{"formula": "hexagonal Ba4Sr3", "sg": "P6/mmm", "xc": "r2SCAN", "average Ba Bader charge [e]": 0.35, "average Sr Bader charge [e]": -0.44}
{"formula": "triclinic C10H18O4Sn2", "sg": "P-1", "xc": "r2SCAN+rVV10", "average Sn Bader charge [e]": 1.82, "average H Bader charge [e]": 0.04, "average C Bader charge [e]": 0.08, "average O Bader charge [e]": -1.28}
{"formula": "triclinic V3W3Mo", "sg": "P-1", "xc": "r2SCAN", "average V Bader charge [e]": 0.64, "average W Bader charge [e]": -0.54, "average Mo Bader charge [e]": -0.30}
{"formula": "tetragonal Zr2Nb2Pt", "sg": "I4/mmm", "xc": "r2SCAN", "average Zr Bader charge [e]": 1.22, "average Nb Bader charge [e]": -0.30, "average Pt Bader charge [e]": -1.84}
{"formula": "trigonal TiNb3V8", "sg": "P3m1", "xc": "r2SCAN", "average Ti Bader charge [e]": 1.19, "average Nb Bader charge [e]": 0.30, "average V Bader charge [e]": -0.26}
{"formula": "tetragonal Pt6InSb", "sg": "P4/mmm", "xc": "r2SCAN", "average Pt Bader charge [e]": -0.37, "average In Bader charge [e]": 1.13, "average Sb Bader charge [e]": 1.10}
{"formula": "monoclinic BaNi2Ga2", "sg": "P2_1/c", "xc": "r2SCAN", "average Ba Bader charge [e]": 1.25, "average Ni Bader charge [e]": -0.51, "average Ga Bader charge [e]": -0.12}
{"formula": "tetragonal Y5Ru2Zn", "sg": "I4/mcm", "xc": "r2SCAN", "average Y Bader charge [e]": 1.34, "average Ru Bader charge [e]": -2.39, "average Zn Bader charge [e]": -1.90}
{"formula": "monoclinic (NH3)2·H2O", "sg": "P2_1/c", "xc": "r2SCAN+rVV10", "average N Bader charge [e]": -1.19, "average H Bader charge [e]": 0.46, "average O Bader charge [e]": -1.31}
{"formula": "tetragonal CaAu4Al4", "sg": "P4_2/nmc", "xc": "r2SCAN", "average Ca Bader charge [e]": 1.48, "average Au Bader charge [e]": -2.11, "average Al Bader charge [e]": 1.74}
{"formula": "orthorhombic TaFeSi", "sg": "Cmcm", "xc": "r2SCAN", "average Ta Bader charge [e]": 1.12, "average Fe Bader charge [e]": -0.31, "average Si Bader charge [e]": -0.81}
{"formula": "triclinic Nb(AsF6)F4", "sg": "P-1", "xc": "r2SCAN+rVV10", "average Nb Bader charge [e]": 3.11, "average As Bader charge [e]": 3.26, "average F Bader charge [e]": -0.64}
{"formula": "orthorhombic Rb2Na2SiO4", "sg": "Pbca", "xc": "r2SCAN", "average Rb Bader charge [e]": 0.82, "average Na Bader charge [e]": 0.87, "average Si Bader charge [e]": 3.27, "average O Bader charge [e]": -1.66}
{"formula": "tetragonal VNi9Sb2", "sg": "P4/mmm", "xc": "r2SCAN", "average V Bader charge [e]": 1.16, "average Ni Bader charge [e]": -0.19, "average Sb Bader charge [e]": 0.26}
{"formula": "rhombohedral Yb6TeO12", "sg": "R-3", "xc": "r2SCAN", "average Yb Bader charge [e]": 2.15, "average Te Bader charge [e]": 3.41, "average O Bader charge [e]": -1.36}
{"formula": "cubic RhPdAgSn", "sg": "F-43m", "xc": "r2SCAN", "average Rh Bader charge [e]": -0.43, "average Pd Bader charge [e]": -0.35, "average Ag Bader charge [e]": 0.06, "average Sn Bader charge [e]": 0.72}